Computed values

formula	system	theory	remark	effective correlation energy U (charge 0) [eV]
interstitial H near the interface of pseudomorphic Si0.5Ge0.5 on Si(001)	0.0 Å into the Si from interface 1, bonded to 1 Ge + 1 Si at charge +1, bonded to 1 Si at charge -1	HISS	one site in one model; the same calculation in HSE06 missed its lab check	-0.45